Simulation summary

| crystal | case | theory | remark | result |
|---|---|---|---|---|
| near-interfacial V_O defect with one S atom added, a-SiO<sub>2</sub> on a-InGaZnO<sub>4</sub>, model #2 | 1.3 Å into the a-InGaZnO<sub>4</sub> from interface 2 | r2SCAN | one site in one model; a metastable level in HSE06; the glass itself may hold the carrier; includes a wider rearrangement of the stack; its depth differs with its charge; the same calculation in HSE06 missed its lab check | transition level above valence band of amorphous InGaZnO4 (+3/+2) 0.34 eV |
| oxygen-vacancy–nitrogen complex near the interface of an amorphous Al<sub>2</sub>O<sub>3</sub> film on amorphous InGaZnO<sub>4</sub> | 2.0 Å into the a-Al<sub>2</sub>O<sub>3</sub> from interface 1 | r2SCAN | one site in one model; the glass itself may hold the carrier; includes a wider rearrangement of the stack; the same calculation in HSE06 missed its lab check | transition level above valence band of amorphous InGaZnO4 (+3/+2) 0.61 eV; transition level above valence band of amorphous InGaZnO4 (+2/-1) 0.86 eV |